r2SCAN+rVV10 run on free-standing (100) slab of cubic (Fm-3m) ZrO₂ with 5 cation layers, unpassivated, symmetry enforced (remark: not checked against measurements; keeps its phase only while its symmetry is held) finished: mean cation Bader charge in cation layer 1 (counted from the surface, mean of both faces) = 2.60 e, mean cation Bader charge in cation layer 2 (counted from the surface, mean of both faces) = 2.69 e, mean cation Bader charge in cation layer 3 (counted from the surface, mean of both faces) = 2.71 e
r2SCAN+rVV10 run on unsupported 6-cation-layer slab model of the rutile (P42/mnm) TiO₂ (100) surface, in-plane lattice: relaxed, reference area: as cut, surfaces: bare (remark: not checked against measurements) finished: mean cation Bader charge in cation layer 1 (counted from the surface, mean of both faces) = 2.27 e, mean cation Bader charge in cation layer 2 (counted from the surface, mean of both faces) = 2.35 e, mean cation Bader charge in cation layer 3 (counted from the surface, mean of both faces) = 2.35 e